Computed values

## an O vacancy holding one H in amorphous In-Sn oxide (In:Sn = 5:1), charge 0, with H bonded to In at 1.80 Å, In at 2.00 Å, and 2.32 Å from the nearest O
r2SCAN results
remark: a learned potential made the glass
Bader net charge on hydrogen: -0.39 e

## monoclinic-phase (P21/c) ZrO2 (001) capacitor with shorted N-terminated TiN(111) top and bottom electrodes, 8 cation planes thick, clamped to the polar phase's lattice, twofold axis a along the polar phase's long axis, rock-salt TiN strained to fit the film, abrupt single-domain model, planes counted from an interface, mean of both sides
r²SCAN+rVV10 results
remark: not checked against measurements; the film didn't stay uniform, so its phase and any polarization are only the starting ones; an electrode reconstructed
mean Bader charge per cation in cation plane 1: 2.62 e
mean Bader charge per cation in cation plane 2: 2.67 e
mean Bader charge per cation in cation plane 3: 2.67 e
mean Bader charge per cation in cation plane 4: 2.67 e

## amorphous SiO2 terminated with free OH groups at 1.4 per nm², etch step (*O)2SiF2 + HF(g) → (*O)SiF3 + *OH (HF breaking the Si-O back bond, with a neighbouring group of the surface as the proton's relay; once the site has reacted with 1 HF), Si center, neighbors before reaction F (1.58 Å), F (1.58 Å), O (1.59 Å) and O (1.61 Å), scission of the 1.61 Å bond, 1.45 nm² cell
rev-vdW-DF2//r²SCAN+rVV10 results
remark: r2SCAN+rVV10 missed its lab check on barriers; a higher saddle may lie on the way; one patch of a glass that a learned potential made; one site of one small amorphous model; other bonds change too; the surface is metastable, as it has a lower form
reaction barrier measured from the adsorbed initial state: 1.13 eV
saddle-point energy relative to the separated-reactant asymptote: 0.65 eV
Ea,rev: 1.50 eV
overall reaction barrier, taken as the greatest climb from any state to one after it: 1.13 eV

## 4-atom W cluster on bare hexagonal La2O3(0001), most stable cluster geometry obtained, surface reaction not included
HSE06+D3(BJ)//r²SCAN+rVV10 results
remark: the same calculation in r2SCAN+rVV10 missed its lab check
energy gain per atom on clustering of isolated adatoms (positive if clustering is favorable): 2.66 eV
average binding energy per atom of the supported cluster, free-atom reference (positive = bound): 4.86 eV
binding energy relative to separate adsorbed clusters of 2 and 2 atoms (positive if bound): 4.86 eV